{"compound": "amorphous oxide of In and Zn in the atomic ratio 2:1", "system": "O atom (bonded to 2 In and 2 Zn; 2.77 Å from the defect) at two interstitial H from a split H2 (charge 0; as one H on metal and a hydroxyl; the metals nearest to either H are Zn at 1.8 Å, In at 2.0 Å, Zn at 2.5 Å, In at 2.6 Å and In at 2.6 Å)", "method": "LAK on r2SCAN geometries", "remark": "such values missed their lab check; a learned potential made the glass", "C_Q(¹⁷O) [MHz]": -3.57}
{"compound": "amorphous In-Ga oxide (In:Ga = 3:1)", "system": "O atom (bonded to 3 In; 2.91 Å from the defect) at interstitial H (charge +1; as a hydroxyl; nearest metals In at 2.5 Å, In at 2.7 Å, In at 2.9 Å, In at 3.2 Å and In at 3.3 Å)", "method": "LAK on r2SCAN geometries", "remark": "such values missed their lab check; a learned potential made the glass", "C_Q(¹⁷O) [MHz]": 4.18}
{"compound": "amorphous oxide of In and Zn in the atomic ratio 1:1", "system": "O atom (bonded to 2 In and 2 Zn; 2.41 Å from the defect) at an O vacancy (charge +2; the missing O was bonded to 2 In and 2 Zn; nearest metals Zn at 2.4 Å, In at 2.5 Å, Zn at 2.7 Å, In at 2.8 Å and Zn at 2.9 Å)", "method": "r2SCAN meta-GGA", "remark": "such values missed their lab check; a learned potential made the glass", "C_Q(¹⁷O) [MHz]": 2.94, "electric-field-gradient (EFG) asymmetry η": 0.65}
{"compound": "amorphous InGaZnO_x (In/Ga/Zn molar ratio 1/4/1)", "system": "O atom (bonded to 1 In and 2 Ga; 3.44 Å from the defect) at interstitial H (charge +1; as a hydroxyl; nearest metals Ga at 2.3 Å, In at 2.8 Å, Ga at 3.0 Å, Zn at 3.1 Å and Ga at 3.2 Å)", "method": "r2SCAN meta-GGA", "remark": "such values missed their lab check; a learned potential made the glass; includes a lasting rearrangement of the glass", "C_Q(¹⁷O) [MHz]": 5.28, "electric-field-gradient (EFG) asymmetry η": 0.44}